r²SCAN gives Ca/Ti co-substituted wurtzite AlN with cation-site fractions of 16.7% Ca and 16.7% Ti ((0001)-oriented film at +3% biaxial strain, single Al32Ca8Ti8N48 special quasirandom structure) (remark: the same calculation in r2SCAN+rVV10 missed its lab check) a high-frequency relative permittivity ε_∞ perpendicular to c of 5.22 and an ε∞ (E ∥ c) of 5.42.

r²SCAN gives wurtzite-type AlN with boron substituted on 8.33% of the cation sites ((0001)-oriented film at +1% biaxial strain, single Al44B4N48 special quasirandom structure) (remark: the same calculation in r2SCAN+rVV10 missed its lab check) a high-frequency relative permittivity ε_∞ perpendicular to c of 4.28 and an ε∞ (E ∥ c) of 4.44.

r²SCAN+rVV10 predicts that w-Al0.83Sc0.17N with mutually compensating cation and nitrogen vacancies (4.17% and 4.17% of the respective sublattices) (zero stress, one Al38Sc8N46 special quasirandom structure (SQS)) (remark: this method missed its lab check) has a high-frequency relative permittivity ε_∞ perpendicular to c of 4.75 and an ε∞ (E ∥ c) of 4.88.

r²SCAN+rVV10 predicts that Ca/Hf co-substituted wurtzite GaN with cation-site fractions of 8.33% Ca and 8.33% Hf ((0001)-oriented film at +2% biaxial strain, single Ga40Ca4Hf4N48 special quasirandom structure) (remark: this method missed its lab check) has a high-frequency relative permittivity ε_∞ perpendicular to c of 5.78 and an ε∞ (E ∥ c) of 5.86.